Simulation summary

amorphous SiBCN network in which 8% of the atoms are hydrogen (simulation cell Si28B24N54C8H10), one triplet O2 molecule, migration bottleneck in a single cell, within a ring of 7 Si, 4 B and 11 N, nearest atom of the unperturbed glass 1.86 Å from the center, O–H the shortest contact at 2.14 Å
functional: PBE0-D3(BJ) on r²SCAN+rVV10 geometries
remark: not checked against measurements; the glass is a bond-switching model; the search can miss sites where the gas takes an electron or reacts; for the intact gas, which may also react with the glass
permeation barrier (highest point on the lowest-barrier path through the glass, relative to the free gas): 0.86 eV

amorphous SiO2 (densified), one Xe atom, at one supercell's bottleneck, ringed by 9 Si and 9 O atoms and centred 1.83 Å from the nearest atom of the empty host, with a closest Xe–O contact of 2.68 Å
functional: rev-vdW-DF2 on r²SCAN+rVV10 geometries
remark: not checked against measurements; the glass is a bond-switching model
permeation barrier (highest point on the lowest-barrier path through the glass, relative to the free gas): 5.56 eV
migration barrier from the lowest-energy site to the highest saddle point on the most favorable path through the glass: 4.30 eV

amorphous Si36O75H6 cell representing SiO2 with one OH per six silicon atoms, one NH3 molecule, at one supercell's bottleneck, with a closest H–O contact of 2.01 Å and its centre 0.6 Å from the nearest atom of the empty host
functional: r²SCAN+rVV10
remark: not checked against measurements; the glass is a bond-switching model; what the saddle joins is unconfirmed; the barrier is only a lower bound for its path; a lower path may be missing
permeation barrier (highest point on the lowest-barrier path through the glass, relative to the free gas): 0.47 eV
migration barrier from the lowest-energy site to the highest saddle point on the most favorable path through the glass: 1.34 eV
zero-point energy correction to the permeation barrier: 0.16 eV

porous organosilicate glass (SiCOH) with two methyl groups to three Si (modelled as Si27C18O45H54), one CO2 molecule
functional: r²SCAN on r²SCAN+rVV10 geometries
remark: not checked against measurements; the glass is a bond-switching model; in some cells the gas only turns or shifts at the saddle, or the top is approximate, as no saddle converged, or a lower path may be missing, or one of the path's saddles is unconfirmed, so the barrier may be too low
median of E_TS − E_gas for permeation over 5 cells (TS: highest point of the easiest path through the glass, gas: free-gas reference state): -0.04 eV
median diffusion barrier over 5 cells (highest point on the lowest-barrier path through the glass, relative to the lowest-energy site): 0.14 eV

amorphous ZrSiO4, one He atom
functional: PBE0-D3(BJ) on r²SCAN+rVV10 geometries
remark: the same calculation in r2SCAN+rVV10 missed its lab check on average over such films; a learned potential made the glass
median of E_TS − E_gas for permeation over 5 cells (TS: highest point of the easiest path through the glass, gas: free-gas reference state): 0.68 eV
median diffusion barrier over 5 cells (highest point on the lowest-barrier path through the glass, relative to the lowest-energy site): 0.72 eV

methyl-terminated OSG (SiCOH) with Me/Si ≈ 0.33 (Si30C10O55H30 cell), one HCl molecule, bottleneck of one cell, d(center–nearest atom) = 1.48 Å in the unperturbed host, guest–host d_min = 1.78 Å for H···H
functional: PBE0-D3(BJ) on r²SCAN+rVV10 geometries
remark: not checked against measurements; the glass is a bond-switching model; the top is approximate, as no saddle converged
permeation barrier (highest point on the lowest-barrier path through the glass, relative to the free gas): -0.01 eV
migration barrier from the lowest-energy site to the highest saddle point on the most favorable path through the glass: 0.42 eV

a-Zr2Al2O7, one He atom, one amorphous cell, at its Al2Zr2O4 ring bottleneck, nearest atom 1.61 Å from the center in the gas-free matrix, minimum penetrant–matrix distance He–O 2.04 Å
functional: r²SCAN on r²SCAN+rVV10 geometries
remark: not checked against measurements; a learned potential made the glass; bonds of the glass change
permeation barrier (highest point on the lowest-barrier path through the glass, relative to the free gas): 2.14 eV
migration barrier from the lowest-energy site to the highest saddle point on the most favorable path through the glass: 1.97 eV

amorphous organosilica (SiCOH) with a quarter of its siloxane linkages replaced by Si-CH2-Si (represented by Si32C16O48H32), one triplet O2 molecule
functional: rev-vdW-DF2 on r²SCAN+rVV10 geometries
remark: not checked against measurements; the glass is a bond-switching model; the search can miss sites where the gas takes an electron or reacts
median of E_TS − E_gas for permeation over 5 cells (TS: highest point of the easiest path through the glass, gas: free-gas reference state): 0.55 eV
median diffusion barrier over 5 cells (highest point on the lowest-barrier path through the glass, relative to the lowest-energy site): 0.81 eV

a-ZrO2, one N2 molecule, at one supercell's bottleneck, ringed by 5 Zr and 5 O atoms and centred 1.2 Å from the nearest atom of the empty host, with a closest N–O contact of 2.25 Å
functional: PBE0-D3(BJ) on r²SCAN+rVV10 geometries
remark: not checked against measurements; a learned potential made the glass; bonds of the glass change; for the intact gas, which may also react with the glass; a lower path may be missing
permeation barrier (highest point on the lowest-barrier path through the glass, relative to the free gas): 4.67 eV
migration barrier from the lowest-energy site to the highest saddle point on the most favorable path through the glass: 3.54 eV

P2O5-SiO2 glass with an atomic ratio Si:P of 8:1 (model composition Si32P4O74), one Xe atom
functional: r²SCAN+rVV10
remark: not checked against measurements; the glass is a bond-switching model; in some cells the gas only turns or shifts at the saddle, or counted from a lower form of the glass
median of E_TS − E_gas for permeation over 5 cells (TS: highest point of the easiest path through the glass, gas: free-gas reference state): 2.31 eV
permeation activation energy E_P including zero-point energy (highest point of the easiest path across the glass, gas-phase reference, 5-cell median): 2.33 eV
median diffusion barrier over 5 cells (highest point on the lowest-barrier path through the glass, relative to the lowest-energy site): 2.34 eV
E_top − E_site for diffusion, ZPE included (highest point of the easiest path through the glass above the lowest-energy site, 5-cell median): 2.35 eV

BPSG with an atomic ratio B:P:Si = 3:2:14 (modeled as Si28B6P4O75), one Xe atom, one amorphous cell, at its Si5B2O7 ring bottleneck, nearest atom 2.01 Å from the center in the gas-free matrix, minimum penetrant–matrix distance Xe–O 2.71 Å
functional: r²SCAN on r²SCAN+rVV10 geometries
remark: not checked against measurements; the glass is a bond-switching model; bonds of the glass change; counted from a lower form of the glass
permeation barrier (highest point on the lowest-barrier path through the glass, relative to the free gas): 3.88 eV
migration barrier from the lowest-energy site to the highest saddle point on the most favorable path through the glass: 3.62 eV

amorphous SiN:H containing 20 at.% hydrogen (modeled as Si44N62H26), one H2O molecule, bottleneck of one cell, d(center–nearest atom) = 0.62 Å in the unperturbed host, guest–host d_min = 1.40 Å for H···H
functional: rev-vdW-DF2 on r²SCAN+rVV10 geometries
remark: not checked against measurements; the glass is a bond-switching model; for the intact gas, which may also react with the glass
permeation barrier (highest point on the lowest-barrier path through the glass, relative to the free gas): 1.68 eV
migration barrier from the lowest-energy site to the highest saddle point on the most favorable path through the glass: 2.23 eV

non-crystalline silicon oxycarbide containing 9 atom % C but no H (simulation cell Si42C10O64), one Xe atom
functional: rev-vdW-DF2 on r²SCAN+rVV10 geometries
remark: not checked against measurements; the glass is a bond-switching model; in some cells the top is approximate, as no saddle converged
median of E_TS − E_gas for permeation over 5 cells (TS: highest point of the easiest path through the glass, gas: free-gas reference state): 2.15 eV
median diffusion barrier over 5 cells (highest point on the lowest-barrier path through the glass, relative to the lowest-energy site): 2.55 eV

hydrogenated a-C containing 36 atom % H (C96H54 supercell), one triplet O2 molecule, at one supercell's bottleneck, with a closest O–H contact of 1.86 Å and its centre 1.8 Å from the nearest atom of the empty host
functional: rev-vdW-DF2 on r²SCAN+rVV10 geometries
remark: not checked against measurements; the glass is a bond-switching model; the search can miss sites where the gas takes an electron or reacts; another electronic state may be lower; a lower path may be missing
permeation barrier (highest point on the lowest-barrier path through the glass, relative to the free gas): 0.86 eV
migration barrier from the lowest-energy site to the highest saddle point on the most favorable path through the glass: 1.26 eV

amorphous Si:H at 10 at.% H concentration (cell composition H12Si108), one H2 molecule, in one cell's bottleneck window, ringed by 7 Si atoms, centered 1.97 Å from the nearest glass atom before guest insertion, minimum H–Si separation 1.94 Å
functional: r²SCAN on r²SCAN+rVV10 geometries
remark: not checked against measurements; a learned potential made the glass; for the intact gas, which may also react with the glass
permeation barrier (highest point on the lowest-barrier path through the glass, relative to the free gas): 1.68 eV
migration barrier from the lowest-energy site to the highest saddle point on the most favorable path through the glass: 1.65 eV

a-Si4O5N2, one Ar atom, one amorphous cell, at its Si6N1O5 ring bottleneck, nearest atom 1.97 Å from the center in the gas-free matrix, minimum penetrant–matrix distance Ar–O 2.54 Å
functional: PBE0-D3(BJ) on r²SCAN+rVV10 geometries
remark: not checked against measurements; a learned potential made the glass
permeation barrier (highest point on the lowest-barrier path through the glass, relative to the free gas): 2.24 eV
migration barrier from the lowest-energy site to the highest saddle point on the most favorable path through the glass: 2.48 eV